Simulation summary

| Crystal | Space group | System | Method | Remark | Result |
|---|---|---|---|---|---|
| ScAgSnS3 | #36 | - | DFT-r2SCAN | - | volume 22.6 Å³ per atom |
| MgSbO2F | #11 | -1% uniaxial strain parallel to [001] | rVV10 | without LO-TO splitting | highest Γ-point phonon frequency 641 cm^-1 |
| Pd4Mo | #166 | using the Ta4Mo cell parameters | DFT-PBEsol | - | density of states within about 0.2 eV of the Fermi energy 0.902 states/eV per atom; free-carrier plasma energy averaged over all directions 3.278 eV; in-plane Drude plasma frequency 3.462 eV; c-axis Drude plasma frequency 2.875 eV; ρ_0λ averaged over transport directions 15.34 10⁻¹⁶ Ω m²; ab-plane ρ × λ 13.71 10⁻¹⁶ Ω m² |
| wurtzite MgTe | P63mc | -1.5% biaxial strain in the (0001) plane | PET-MAD-S 1.6 (machine-learned potential) | - | strain energy per atom 2.911 meV/atom; average in-plane normal stress (+ tensile, − compressive) -0.899 GPa |